Simulation summary

We ran revPBE on a (110)-oriented surface of cubic OsRhAl₂ in Fm-3m, no. 225 (16.9 Å slab) and found that its theoretical band gap is 0.00 eV.